First-principles data

| formula | symmetry | case | theory | remark | ¹⁷⁷Hf isotropic hyperfine parameter a_iso [MHz] | dipolar ¹⁷⁷Hf hyperfine coupling constant T (A∥ = a_iso + 2T) [MHz] |
|---|---|---|---|---|---|---|
| wurtzite AlN | P63mc | Hf on Al's site next to a vacancy of N, charge 0, spin 1, about Cs symmetry, nucleus: Hf with 4 N at 2.07 to 2.90 Å, part of the defect and with the most spin | r²SCAN on HSE06 geometries | hardly checked against measurements for such a metal; the orbital term is left out, and may be large; the isotropic part lacks core polarization | 39.4 | 7.25 |